NiBeP [F-43m, cubic] by r²SCAN => magnetization M 0.00 Bohr magnetons per atom
nickel cobalt sulfide [Fd-3m, cubic], spin-orbit: if heavy by r²SCAN => r2SCAN resistivity of a square wire of width 8 nm at 300 K, including any spin-orbit correction 60.3 μΩ·cm
Li2HgTe2 [Fdd2] by r²SCAN+rVV10 => V/N 27.3 Å3/atom
ZnAlReN4 [I-4] by HSE06 => magnetization M 0.00 Bohr magnetons per atom
Cu2Ag6Zn3Si2 [P-43m, cubic] by r²SCAN => modulus of rigidity (G) 40 GPa, modulus of elasticity in tension 107 GPa
TbNiSi2 [Cmcm, orthorhombic], (111) surface plane, spin-unpolarized by r²SCAN => work function 4.20 eV
ZnSi2Te [R3m], (11-20) surface by r²SCAN+rVV10 => surface energy per unit area 0.90 J/m²
PbSn2O5 [Pbam, orthorhombic] by r²SCAN => enthalpy of formation -1.66 eV atom⁻¹
Pd3Pt5Se8 [Pm] by HSE06 => computed lowest direct bandgap 1.05 eV, computed band gap including spin-orbit coupling 0.88 eV, ρ 10.16 g/cm^3, energy above the convex hull of competing phases 11 meV/atom
In2Se2S [P61, hexagonal] by r²SCAN+rVV10 => pressure coefficient of the mean refractive index 43.47 10⁻³ per GPa, maximum stress-optic coefficient 21.26 per TPa, maximum acousto-optic figure of merit M2 for longitudinal waves 79.70 10⁻¹⁵ s³/kg, Brillouin figure (n⁷p²/ρv)_max 1729.8 10⁻⁹ m² s/kg
Li3BiTe [I4/mmm, tetragonal] by r²SCAN+rVV10 => ρ 5.00 g/cm^3, energy above the convex hull of competing phases 71 meV/atom, crystal binding energy relative to isolated atoms 2.79 eV atom⁻¹, Fermi-level density of states 0.15 per eV per atom
Hg2Te [P-3m1, trigonal] by r²SCAN, from the Fermi surface => ⟨ħω_p⟩ 5.80 eV